First-principles data

Al$_{5}$As$_{5}$B$_{2}$P$_{2}$ [R3m] by DFT-PBEsol (remark: doubtful: the gap is so narrow that the bands may be inverted) => average electron effective mass 0.26 m_e